Calculated properties

compound, symmetry, case, functional, remark, result
Hf₃HSe₂, Imm2, -, optB86b-vdW, -, E_f -0.85 eV per atom
Ba₃Cu₂O₆, I4/mmm, -, r²SCAN, -, Wulff shape elongation 1; flatness of the Wulff construction 1.56; area fraction of the dominant facet family in the Wulff shape 40 %; surface energy weighted by Wulff facet area fractions 0.58 J m⁻²; formation energy at a particle size of 5 nm -1.810 eV per atom; sphericity of the equilibrium crystal shape 0.89
La₂PF₂, P-3m1, -, r²SCAN, -, net magnetization 0.00 μB per atom
Re₂GaGe₂, I4/mmm, -, optB86b-vdW, -, crystallographic density Dx 13.39 g/cm³; DOS(EF) 0.484 per eV per atom
eulytine (bismuth orthosilicate), -, -, r²SCAN, -, surface energy weighted by Wulff facet area fractions 0.87 J m⁻²; flatness of the Wulff construction 1; Wulff shape elongation 1; sphericity of the equilibrium crystal shape 0.93; formation energy at a particle size of 5 nm -2.079 eV per atom
ScTiN2, P4/nmm, -, r²SCAN, -, mean atomic volume 10.4 Å^3/atom
monoclinic ScOF, P21/c, -, r²SCAN, -, net magnetization 0.00 μB per atom
La₂AgPd₅S₈, Pmmm, -, PBEsol, -, E_f -0.99 eV per atom
(11-20) Ti₃Te₂O₁₂ surface, R-3, -, r²SCAN, -, γ_surf 0.89 J m⁻²
Po₄O₄(SeO₃)(TeO₃)₃, P1, -, r²SCAN+rVV10, -, crystallographic density Dx 7.21 g/cm³; E_compound − E_competing phases 30 meV/atom; cohesive energy per atom 3.81 eV per atom
NbKrF₇, P2₁/c, -, a fit to the RPA's screening (on r²SCAN's bands), -, inverse screening length μ 1.33 Å⁻¹
NdCuO₃, Pbcm, -, r²SCAN, 4f levels left out, calculated energy gap 1.23 eV
AgPH₂S, P2₁/c, -, HSE06, -, calculated energy gap 3.02 eV
Li₄MgZn₂S₅, P-4m2, -, HSE06, -, calculated direct gap Eg^dir 3.79 eV
Bi(TeO₃)I, P2₁/c, -, HSE06, -, calculated energy gap 3.32 eV
ZrAs₂ (zirconium diarsenide), P4/nmm, (111) face, r²SCAN, -, γ_surf 0.93 J m⁻²
Lu₁₅AgTi₁₆O₅₆, C2/m, -, HSE06, -, calculated energy gap 1.98 eV
(010) Pr₃Ta₃N₈ surface, P2₁/c, -, r²SCAN, -, γ_surf 1.44 J m⁻²
MgTeO₃ (magnesium tellurite), Pnma, -, PBEsol, -, net magnetization 0.00 μB per atom
Na6(O2)2(SeO4), P21/m, no spin, r²SCAN, -, crystallographic density Dx 2.69 g/cm³; cohesive energy per atom 3.39 eV per atom
Bi₄Mg₃Te₉, C2/m, -, r²SCAN+rVV10, -, E_f -0.51 eV per atom
Mg₃Be₈Al₆Ge₂N₁₆, P-3m1, -, r²SCAN, -, mean atomic volume 9.1 Å^3/atom
(41-50) Re₃Pt₄ surface, P6₃/m, -, r²SCAN, -, γ_surf 2.35 J m⁻²
Pt₄As₈H, P1, non-spin-polarized, r²SCAN, -, E_f -0.44 eV per atom